tetragonal RaTi2Sb2 in I4/mmm | r²SCAN | net magnetic moment μ: 0.00 μ_B/atom
trigonal Fe6InRh5O18 in P3 | r²SCAN+U (remark: the magnetic order is undecided) | net magnetic moment μ: 0.33 μ_B/atom
CaCrSb in P4/nmm | r²SCANh | net magnetic moment μ: 0.00 μ_B/atom
rhombohedral Ti2Fe2CuSb2 in R3m | r²SCAN | net magnetic moment μ: 0.00 μ_B/atom
orthorhombic RbCuHfS3 in Cmcm | r²SCAN | net magnetic moment μ: 0.00 μ_B/atom
rock-salt CdTe in Fm-3m | r²SCAN+rVV10 | net magnetic moment μ: 0.00 μ_B/atom
Mg2PdPt in P21 | r²SCAN | net magnetic moment μ: 0.00 μ_B/atom
monoclinic Sr2ZnO2(SeO4) in P2_1 | r²SCAN | net magnetic moment μ: 0.00 μ_B/atom
cubic Fe4Ru7PdSn4 in P-43m | r²SCAN | net magnetic moment μ: 1.14 μ_B/atom
hexagonal GdRu3B2 in P6/mmm | r²SCAN | net magnetic moment μ: 1.08 μ_B/atom
Ga3WN5 in P3m1 | r²SCAN | net magnetic moment μ: 0.00 μ_B/atom
triclinic Zr6ZnO in P-1 | r²SCAN | net magnetic moment μ: 0.00 μ_B/atom